Calculated properties

Compound, Space group, Method, Remark, Result
Zr5Ge4, No. 92, r2SCAN, -, G-modulus 78 GPa; Young's modulus E 195 GPa
ZnMgCaP2, No. 156, r²SCAN+rVV10, -, G-modulus 49 GPa; Young's modulus E 119 GPa
Mo2La5O12, No. 5, Boltzmann equation in r²SCAN+U, without scattering by spins, "ratio of the largest to the smallest principal lattice thermal conductivity at 300 K in r2SCAN with a Hubbard U correction 1.3; lattice thermal conductivity κl along the lowest-conductivity direction, calculated with r²SCAN+U at 300 K 3.76 W m-1 K-1; Tr(κph)/3 at 300 K from the phonon Boltzmann equation at the r2SCAN+U level 4.22 W m-1 K-1"
Bi2TcSc6, No. 189, r2SCAN, -, magnetization M 0.0 μ_B/atom